Q: What does HSE06 give for Mn_i migration in c-indium sesquioxide (path: the lowest for long-range travel, charge +2) (remark: not checked against measurements)?
A: The E_mig is 0.79 eV and the migration volume (positive if pressure raises the barrier) is 5.5 Å^3.

Q: What does r2SCAN give for diffusion of the Si vacancy in bulk C11b MoSi2 (remark: not checked against measurements)?
A: The E_mig is 0.58 eV.

Q: What does RPBE give for the Zr adatom on Al-terminated L12 Al3Zr(110) (ideal cut, lowest-energy termination) (remark: the same calculation in r2SCAN missed its lab check on pure metals' adatoms)?
A: The migration barrier parallel to [001] is 1.11 eV, the diffusion activation energy Q = E_f + Em along [001], stoichiometric crystal at 300 °C is 1.95 eV, the migration barrier perpendicular to [001] is 1.35 eV and the diffusion activation energy normal to [001], including the defect formation energy, for the stoichiometric crystal at 300 °C is 2.19 eV.

Task: estimate the RPBE result for diffusion of the Ir vacancy along the metastable form of the coincidence interface of IrAl(110) with O-terminated α-quartz SiO2(0001) (matched at 10:6 surface cells, rotated by 0°, SiO2 strained by 1.4% and -0.6%) (remark: the same calculation in r2SCAN missed its lab check; an idealized interface; the clean interface may be only metastable).
Answer: Em along [001] 3.15 eV, Em along [1-10] 2.38 eV, lowest activation energy for migration along the boundary minus that in the bulk -1.86 eV and migration barrier in the easiest direction minus the bulk's, plus the segregation energy -2.85 eV

Task: estimate the RPBE on r2SCAN geometries result for vacancy-assisted Pd migration in nickel monoaluminide (Pm-3m) (on Ni's site, paired with a vacancy of Ni) (remark: not checked against measurements; an upper bound; activation energies built on it missed their lab check).
Answer: migration energy for three-dimensional diffusion 2.37 eV and E_saddle,max (solute hops) − E_min (solute–vacancy pair) 2.21 eV

Task: estimate the PBEsol result for the In–vacancy pair moving on the B sublattice in boron nitride (F-43m) (path: the lowest for long-range travel, charge -3) (remark: not checked against measurements).
Answer: E_mig 3.17 eV

Q: What does PBEsol give for B migration by the interstitial mechanism in Pt (Fm-3m) (path: the lowest for long-range travel)?
A: The E_mig is 1.34 eV.

Task: estimate the DD-r2SCAN result for the B–vacancy pair moving on the Si sublattice in 4H-silicon carbide (path: the lowest for long-range travel within one plane, charge 0) (remark: not checked against measurements).
Answer: E_mig 6.65 eV

Task: estimate the PBEsol result for a surface Al vacancy on P6/mmm Zr4Al3(10-11) with Al/Zr termination (top atoms shifted to the lowest form found in the cut's own cell) (remark: the same calculation in r2SCAN missed its lab check on pure metals' adatoms).
Answer: migration barrier parallel to [010] 2.60 eV and diffusion activation energy Q = E_f + Em along [010], stoichiometric crystal at 300 °C 3.63 eV

Task: estimate the optB86b-vdW on r2SCAN geometries result for Co_i migration in tantalum metal (P4_2/mnm) (remark: not checked against measurements; activation energies built on it missed their lab check).
Answer: migration energy for three-dimensional diffusion 1.13 eV

Task: estimate the r2SCAN result for diffusion of the Al vacancy along the coincidence interface of Al3Sc(111) with N-terminated WC-type TaN(0001) (matched at 1:4 surface cells, rotated by 0°, TaN strained by -1.6% and -1.6%) (remark: this method missed its lab check; an idealized interface).
Answer: Em along [10-1] 1.11 eV, Em along [-12-1] 1.11 eV, lowest activation energy for migration along the boundary minus that in the bulk 0.06 eV and migration barrier in the easiest direction minus the bulk's, plus the segregation energy -0.68 eV

Q: What does HSE06 give for the F–vacancy pair moving on the O sublattice in corundum (aluminium oxide) (path: the lowest for long-range travel, charge +3) (remark: the pair may not be bound; not checked against measurements)?
A: The E_mig is 1.52 eV.

Task: estimate the HSE06 on r2SCAN geometries result for vacancy-assisted Ru migration in tantalum monocarbide (Fm-3m) (on C's site, paired with a vacancy of C) (remark: not checked against measurements; a hybrid on so coarse a k-mesh is unreliable in a metal; activation energies built on it missed their lab check).
Answer: migration energy for three-dimensional diffusion 2.85 eV

Q: What does HSE06 give for Au_i migration in baddeleyite (zirconium oxide) (path: the lowest for long-range travel within one plane, charge +3) (remark: not checked against measurements)?
A: The E_mig is 3.68 eV.

Task: estimate the optB86b-vdW on r2SCAN geometries result for Co migration by the vacancy mechanism in MoC (P-6m2) (on C's site, paired with a vacancy of C) (remark: not checked against measurements; activation energies built on it missed their lab check).
Answer: Em along [110] 2.35 eV, in-plane (001) migration barrier, upper bound 2.46 eV, upper bound on the barrier to 3D long-range migration, Em 3.98 eV and E_saddle,max (solute hops) − E_min (solute–vacancy pair) 2.35 eV

Task: estimate the PBEsol result for paired Pt and Si vacancies in diplatinum silicide (I4/mmm) (remark: the same calculation in r2SCAN missed its lab check on diffusion in compounds).
Answer: basal-plane migration energy 0.92 eV, basal-plane diffusion activation energy Q, E_f + Em, stoichiometric composition at 300 °C 3.52 eV and migration energy in the basal plane, referenced to the lowest-energy metastable state on the migration path 0.69 eV

Q: What does PBEsol give for P migration by the interstitial mechanism in MgO (Fm-3m) (path: the lowest for long-range travel, charge -1) (remark: not checked against measurements)?
A: The E_mig is 1.13 eV, the migration volume (positive if pressure raises the barrier) is 2.8 Å^3, the rate of change of the diffusion barrier with equibiaxial tensile strain in the (001) plane, lowest value over orientations is -149 meV/%, the biaxial strain sensitivity of the activation energy for migration, (001) plane, tension positive, signed maximum over orientations is 18 meV/%, the min. dE_m/dε over orientations (uniaxial stress ∥ [110], tensile ε > 0) is -167 meV/% and the max. dE_m/dε over orientations (uniaxial stress ∥ [110], tensile ε > 0) is 27 meV/%.

Task: estimate the RPBE result for the Nb vacancy on Al/Nb-terminated D022 Al3Nb(112) (ideal cut) (remark: the same calculation in r2SCAN missed its lab check on pure metals' adatoms; a lower path may exist; uses lower magnetic states in which it wasn't relaxed).
Answer: migration barrier parallel to [11-1] 4.90 eV and diffusion activation energy Q = E_f + Em along [11-1], stoichiometric crystal at 300 °C 5.28 eV

Q: What does PBEsol on r2SCAN geometries give for vacancy-assisted Ru migration in niobium(IV) carbide (Fm-3m) (on C's site, paired with a vacancy of C) (remark: not checked against measurements; the ideal crystal is unstable in this method; activation energies built on it missed their lab check)?
A: The migration energy for three-dimensional diffusion is 2.41 eV and the E_saddle,max (solute hops) − E_min (solute–vacancy pair) is 1.24 eV.

Task: estimate the PBEsol on r2SCAN geometries result for Ru_i migration in dimolybdenum carbide (Pbcn) (axes a < c < b) (remark: not checked against measurements; a lower, disordered structure isn't counted).
Answer: Em along [001] 0.68 eV, migration energy for three-dimensional diffusion 1.58 eV and dissolution energy of Ru at the rate-limiting saddle point (reference: bulk ruthenium) 6.11 eV

Q: What does RPBE give for H migration by the interstitial mechanism in C54 TiSi2 (Fddd) (path: the lowest for long-range travel along one line) (remark: not checked against measurements)?
A: The E_mig is 0.38 eV.

Q: What does r2SCAN give for a Si self-interstitial (Si_i) in iridium monosilicide (Pnma) (remark: this method missed its lab check on diffusion in compounds; the perfect crystal would probably distort at 0 K; a lower path may exist; the crystal distorts easily, so it may depend on the cell)?
A: The migration barrier along the a axis is 1.33 eV.

Q: What does HSE06 give for Mn_i migration in ordered Hf0.5Zr0.5O2 (Pc) (an ordered alloy, path: the lowest for long-range travel along one line, charge 0) (remark: a change of spin could lower the barrier; not checked against measurements)?
A: The E_mig is 2.48 eV.

Q: What does r2SCAN give for Ti_Al–V_Al defect complex in Al2Ti (Cmmm) (with the a axis shorter than b) (remark: this method missed its lab check on diffusion in compounds; uses lower magnetic states in which it wasn't relaxed)?
A: The migration barrier along the a axis is 1.32 eV, the Ea for diffusion ∥ a, including the formation energy, stoichiometric material at 300 °C is 4.14 eV, the a-direction migration barrier Em (reference: lowest metastable intermediate on the path) is 1.17 eV, the activation energy for migration along [010] is 2.01 eV, the Qb (formation plus migration), stoichiometric composition at 300 °C is 4.83 eV and the activation energy for b-axis migration, measured from the lowest-lying metastable configuration on the path is 1.70 eV.